r2SCAN meta-GGA predicts that KNa<sub>8</sub>Ag<sub>4</sub> [#139] has a modulus of rigidity (G) of 8 GPa and a Young's modulus of 21 GPa.
r2SCAN meta-GGA predicts that indium oxide (In<sub>2</sub>O<sub>3</sub>) [#60] has a modulus of rigidity (G) of 75 GPa and a Young's modulus of 198 GPa. Measurements on In2O3 (phase not stated) find a Young's modulus of 160.03 GPa (film, 298 K, crystallised by plasma bombardment at -800 V bias, on glass, 30 nm indentation depth, nanoindentation).